Computed values

compound  symmetry  system  functional  result
Li2Ba2PSb  P-6m2, hexagonal  -  PBEsol  CBM effective mass 0.35 m_0
CaZrP(100) surface  P4/nmm, tetragonal  10.2 Å film  r2SCAN  specific surface energy 1.27 J/m^2